beta-Ga2O3 (C2/m), Li on Ga's site next to Ti on Ga's site, charge 0, spin 1/2, on the Ga site with 4 O at a mean 1.84 Å and the Ga site with 6 O at a mean 2.00 Å, about C1 symmetry, nucleus: Li with 4 O at 1.84 to 1.95 Å, part of the defect, 1.95 Å from the atom with the most spin
functional: PBEsol on HSE06 geometries
⁷Li isotropic hyperfine coupling constant: -2.02 MHz
lithium-7 axial hyperfine parameter (A∥ − a_iso)/2: 2.02 MHz
⁷Li quadrupolar coupling constant CQ: -0.11 MHz
net spin within the atom's Voronoi cell: -0.002 electrons